Crystal	Space group	Case	Functional	Remark	Result
adsorbate-free β-Ga2O3(010)	-	surface O atom (bonded to Mo of the adsorbate; 0.1 Å above the adsorbate-free surface's top heavy atom) beside intact adsorbed MoF6, adsorbed at a surface density of 0.73 × 10¹⁴ per cm²	PBEsol ΔSCF on r2SCAN+rVV10 geometries	its lab check passed, but had no case like this; the surface is metastable, as it has a lower form; partly dissociated, with a bond stretched by over 18%; at best metastable, as a reacted form is lower; a bond of the surface opens; less sure, as electrons probably drifted into a level that the hole pulls down	core-level O 1s binding energy (from the vacuum level of the adsorbate-free surface, calibrated to one measured line) 537.10 eV; core-level O 1s binding-energy shift (relative to the substrate's own line) 0.68 eV
HCO* on CH2CHCH2-precovered Rh(211), 2.8 CH2CHCH2 nm⁻²	-	periodic surface cell of 1.07 square nanometres	rev-vdW-DF2	an adsorbed state may be short-lived	shortest bond from adsorbate C to surface Rh 2.08 Å; shortest bond from adsorbate O to surface Rh 2.09 Å; C-H bond length within the adsorbate 1.11 Å; C-O bond length within the adsorbate 1.30 Å
one S atom on free-standing graphene with a six-atom hole (one ring) whose 6 rim atoms each carry one F	-	-	transition-state theory on RPBE-D3(0) on r2SCAN+rVV10 geometries	not checked against measurements; the atom probably desorbs more easily than it passes; rough, by a factor of ten or more; no tunnelling	log10 of the rate of crossing the barrier through the sheet in s⁻¹ (from where it lands, 25 °C) -17.0; log10 of the rate of crossing the barrier through the sheet in s⁻¹ (from where it lands, 400 °C) -0.5
α-Al2O3	-	nitrogen incorporated on the oxygen sublattice adjacent to magnesium incorporated on the aluminum sublattice, charge 0, spin 1, about C1 symmetry, nucleus: N with 3 Al at 1.91 to 2.25 Å and 1 Mg at 2.30 Å, part of the defect and with the most spin	DD-PBE0 on HSE06 geometries	-	isotropic ¹⁴N hyperfine coupling a 15.5 MHz; axial ¹⁴N hyperfine coupling b (A∥ = a + 2b) -20.6 MHz; quadrupole coupling eQVzz/h of ¹⁴N -6.47 MHz; net spin on the atom (in its Voronoi cell) 1.629 electrons
Ru(PF3)4···HCl precursor complex on the gas-phase oxidative-addition pathway to RuHCl(PF3)4	-	singlet spin state	ωB97X-D3(BJ)	-	entropy at 298 K and 1 bar relative to the separated reactants -133.9 J/(mol K); total Hirshfeld charge on the first reactant's atoms -0.20 e
InGaZnO4 in the amorphous state	-	O atom (bonded to 2 Ga and 1 Zn; 3.76 Å from the defect) at interstitial H (charge +1; as a hydroxyl; nearest metals Ga at 2.6 Å, In at 2.7 Å, In at 2.7 Å, Ga at 3.0 Å and Zn at 3.4 Å)	r²SCAN	such values missed their lab check; a learned potential made the glass; includes a lasting rearrangement of the glass	quadrupole coupling C_Q of ¹⁷O 4.49 MHz; field-gradient asymmetry η 0.59
Si(100)-(2×1), with one OH and one H on each dimer, and every OH on the same side of the row	-	Cl atom (in Cl2Si; bonded to Si; one of 2 alike) of reacted SiCl2 (turned into Cl2HOSi (with OH from the slab, on Si)), coverage 0.85 per nm²	HSE06 ΔSCF on r2SCAN+rVV10 geometries	not checked against measurements; the surface is metastable, as it has a lower form; other products may be lower	core-level Cl 2p3/2 binding-energy shift (relative to Cl bonded to Si in gaseous SiCl2) -1.93 eV
lithium and tantalum co-doped GaN, rocksalt phase, at 16.7% and 16.7% of the cation sites, respectively	-	fully relaxed Ga32Li8Ta8N48 supercell, one special quasi-random structure	PBEsol	the same calculation in r2SCAN+rVV10 missed its lab check	energy relative to the wurtzite phase 240.4 meV per formula unit
β-Si3N4(0001) with 6.0 NH2 and 6.0 NH per nm²	-	band of the antisymmetric C-H stretch of CH2 bonded to two C (one mode per cell) at the reacting site after the step Ru(chd)(CO)3 → Ru(chd)(CO)2* + CO (chd = 1,3-cyclohexadiene), 1.5 nm² cell	r2SCAN+rVV10	such values missed their lab check in r2SCAN+rVV10; the product may have lower forms	harmonic wavenumber 3004 cm-1; anharmonic wavenumber (Morse estimate) 2867 cm-1; harmonic wavenumber with D in place of H 2222 cm-1
interstitial O in amorphous In-Ga-Zn oxide (In:Ga:Zn = 1:4:1)	-	at a site where it rests at charge 0 as a peroxide ion, with O bonded to Ga at 1.94 Å, In at 2.22 Å, and O bonded to Ga at 1.93 Å, Ga at 2.27 Å, Fermi level at the conduction band minimum, against ½O2	HISS	a learned potential made the glass; not checked against measurements, and a related check on crystals missed; a single hole may be bound too weakly; one site in one model; a lower form of another sort isn't counted	formation energy (charge -1) -0.75 eV
TS2 for the aqueous HO2⁻ oxidation of the Ge-Si bond in the GeH2F-SiH3 cluster model of SiGe	-	3 further explicit waters, etchant at 1 mol/L, multistep oxidation; at this point: Si-O forms and Ge-O breaks	B3LYP-D4/C-PCM	the vibrations don't confirm a saddle	Ge-Si distance (bond to the leaving group) 2.393 Å; magnitude of the imaginary frequency 19 cm-1
elementary step NbF5* → NbF4* + F* on the Si termination of NbSi2(10-12) at 5.2 nm⁻² I precoverage	-	periodic surface cell of 1.53 square nanometres	RPBE//rev-vdW-DF2	the saddle is mainly another motion than the bond's breaking; the reactant is unbound in this method, so this means little	activation barrier from the adsorbed reactant 0.16 eV
dissociation step *IrCl(CO)3 → *IrCl(CO)2 + *CO on B/Ir(111) with 21.3 B atoms per nm² already on the surface	-	periodic surface cell of 1.03 square nanometres	optB88-vdW//rev-vdW-DF2	the same calculation in rev-vdW-DF2 missed its lab check on clean surfaces' barriers; the barrier may be too high, as the path starts above the reactants' lowest state; the search may have missed a lower arrangement of the layer	energy of the transition state relative to the gas-phase reactant -1.42 eV; energy of the transition state less that on the clean surface, both relative to the gas 1.79 eV
Si2CN4	Aea2	Ag on Si's site	r²SCAN	-	Bader charge of the Ag atom (defect charge +2) 0.66 e; Bader charge of the Ag atom (defect charge +1) 0.61 e; Bader charge of the Ag atom (defect charge -2) 0.82 e; Bader charge of the Ag atom (defect charge -3) 0.55 e
amorphous indium gallium zinc oxide with an atomic ratio of In:Ga:Zn = 2:3:1	-	O atom (bonded to 3 In and 1 Zn at 1.94 to 2.26 Å), defect-free, melt-quenched sample 3	HSE06 on r2SCAN geometries	such values missed their lab check; a learned potential made the glass	quadrupole coupling C_Q of ¹⁷O -0.93 MHz
the reaction TiF* + H* → Ti* + HF* on Si/Ti-terminated Ti5Si3(0001)	-	-	optB88-vdW//rev-vdW-DF2	this method puts whole depositions too far uphill; the program warned about an electronic state	reaction energy (each species adsorbed separately) 3.15 eV